Computed values

rhodium [Fm-3m, No. 225], interstitial H paired with interstitial O, 108-site cell, d(H–O) = 3.26 Å, 1 host neighbor in common, CN(H–Rh) = 6, CN(O–Rh) = 4 | DFT (r2SCAN) (remark: not checked against measurements) | binding energy of the complex (positive if association is favoured): -0.033 eV